Simulation summary

[PBE+D3(BJ)] monoclinic Ga1 In2 Se3 (Cm, monoclinic), 2D form, 1 layer: theoretical VBM–CBM gap = 1.66 eV
[PBE] trigonal N2 Si1 Zn1 (P3m1, trigonal), (11-20) facet, 7.7 Å film: theoretical smallest direct gap = 1.063 eV
[PET-OMat-S (machine-learned potential)] monoclinic Bi1 Sb3 Te6 (Cm, monoclinic), neutral vacant Sb site (site 2 of 3), 30-atom cell, from the pure elements (remark: doubtful: it includes the strain energy of another functional's geometry): E_f = 0.84 eV
[rev-vdW-DF2] zinc-blende ZnSe, (110) facet, 6.0 Å film (remark: doubtful: it includes the strain energy of another functional's geometry): surface energy σ = 0.51 J/m2; vs lab value: surface energy 0.6 J/m² ((110) face, fracture energy, fracture experiments)
[PBE] rhombohedral Al4 As1 P2 Sb1 (R3m, rhombohedral), neutral P-on-Al antisite (next to 1 As and 3 Sb), 32-atom cell, from the pure elements: E_f = 1.52 eV
[LDA] monoclinic Cr1 P1 S4 (C2/m, monoclinic), 2D form, 1 layer: total magnetic moment per atom = 0.50 Bohr magnetons per atom
[PBEsol] rhombohedral Ga1 O3 Ti1 (R3c, rhombohedral): total magnetic moment per atom = 0.20 Bohr magnetons per atom
[PBEsol] monoclinic Hf1 N8 Sn3 Zr2 (C2/m, monoclinic): density = 7.393 g cm⁻³, average nearest-neighbor distance = 2.118 Å, lattice parameter along the a axis = 11.05 Å, unit-cell edge length b = 6.430 Å, cell parameter along the c axis = 6.395 Å, β angle of the conventional unit cell = 124.9 deg